r2SCAN+rVV10 run on coherent epitaxial Ru layer on clean MgO(100), θ = 3 ML finished: work function = 4.44 eV, shortest distance from the first layer to substrate O = 2.15 Å, Bader charge per atom of the first layer = -0.19 e, magnitude of the top layer's Hirshfeld spin moment per atom = 1.27 μB, top layer's d-band centre relative to the Fermi level = -1.24 eV